Simulation summary

We ran r2SCAN on TcBaO3 (P6_3mc) and found that its G-modulus is 57 GPa and its elastic modulus (E) is 149 GPa.
When Mg5As2Te2 (P-3m1) is calculated with r2SCAN+rVV10, the G-modulus is 10 GPa and the elastic modulus (E) is 26 GPa.
When γ-FeO2H (Cmc2_1) is calculated with r2SCAN+U+rVV10, the G-modulus is 51 GPa and the elastic modulus (E) is 132 GPa.
We ran r2SCAN on Os5TaSc2B2 (P4/mbm) and found that its G-modulus is 131 GPa and its elastic modulus (E) is 339 GPa.